CaLu$_{2}$O$_{4}$ (space group Fd-3m), ion: Sb3+ by r2SCAN with spin-orbit coupling, ΔSCF => Stokes shift of Sb³⁺ 2.22 eV